Calculated properties

Compound	System	Functional	Remark	Log10 of the uptake rate on nitrided Si over that on SiO2 (150 °C)	Log10 of the uptake rate on nitrided Si over that on SiO2 (250 °C)	Log10 of the uptake rate on nitrided Si over that on SiO2 (350 °C)
Si(100)-(2×1), with one NH2 and one H on each dimer, and every NH2 on the same side of the row versus amorphous SiO2 with 4.1 OH per nm²	initial uptake of (cyclopentadienyl)tris(dimethylamido)hafnium with no inhibitor, precursor gas at 10 Pa	transition-state theory on ωB97M-V//r2SCAN+rVV10 (no better than guessing on published processes)	r2SCAN+rVV10 missed its lab check on sticking probabilities; first steps on ideal surfaces, not a film's selectivity; one patch of a glass that a learned potential made; the slab has a lower form; this approach missed its lab check on selectivity	-5.9	-6.5	-6.9